PET-OMAD-S (machine-learned potential) gives trigonal C5NNb6 [P-31m] a lowest optical phonon at the zone centre (negative if imaginary) of 167.7 cm⁻¹. PET-OMat-S (machine-learned potential) gives hexagonal AlNdZn [P-62m] a lowest optical phonon at the zone centre (negative if imaginary) of 76.92 cm⁻¹. PET-MAD-S 1.6 (machine-learned potential) predicts that orthorhombic BiZr5 [Cmmm] has a lowest optical phonon at the zone centre (negative if imaginary) of 79.71 cm⁻¹. DFT-PBEsol predicts that trigonal Cl6NaSbSr [P312] has a lowest optical phonon at the zone centre (negative if imaginary) of 14.18 cm⁻¹, a mean electronic relative permittivity of 3.300, a long-wavelength refractive index (mean over directions) of 1.817 and a birefringence (extraordinary less ordinary index) of -0.084. EAM (force field) gives orthorhombic CuFePd3 [Cmcm] a lowest optical phonon at the zone centre (negative if imaginary) of 86.95 cm⁻¹. SevenNet-l3i5 (machine-learned potential) gives tetragonal Co6IrPt [P4/mmm] a lowest optical phonon at the zone centre (negative if imaginary) of 45.35 cm⁻¹. hybrid DFT (HSE06) predicts that orthorhombic CCsN [Pmmn] has a lowest optical phonon at the zone centre (negative if imaginary) of 30.18 cm⁻¹. PET-MAD-S 1.6 (machine-learned potential) gives AuZn5 [P-62m] a lowest optical phonon at the zone centre (negative if imaginary) of 79.93 cm⁻¹. PET-MAD-S 1.6 (machine-learned potential) gives LiIn3As2S2 [P-4m2] a lowest optical phonon at the zone centre (negative if imaginary) of 49.17 cm⁻¹. PET-OMat-S (machine-learned potential) gives Sn3Ge5Se2Te6 [Cm] a lowest optical phonon at the zone centre (negative if imaginary) of 23.60 cm⁻¹. SOGGA gives monoclinic CdCs4MgSn2 [C2/m] a lowest optical phonon at the zone centre (negative if imaginary) of 35.21 cm⁻¹. DFT (r2SCAN) predicts that Ag6O2ClBr [Cmmm] (remark: doubtful) has a lowest optical phonon at the zone centre (negative if imaginary) of -54.15 cm⁻¹. MACE-MPA-0 (machine-learned potential) predicts that tetragonal Cd4Ge2La2Ni [I4/mmm] has a lowest optical phonon at the zone centre (negative if imaginary) of 40.45 cm⁻¹. MACE-MPA-0 (machine-learned potential) gives orthorhombic Fe5MnNi2 [Pmmm] a lowest optical phonon at the zone centre (negative if imaginary) of 122.6 cm⁻¹. PET-OMat-S (machine-learned potential) gives orthorhombic CuFeNb3 [Fmmm] a lowest optical phonon at the zone centre (negative if imaginary) of 57.77 cm⁻¹. hybrid DFT (HSE06) gives HfNi4Au [F-43m] a lowest optical phonon at the zone centre (negative if imaginary) of 122.9 cm⁻¹.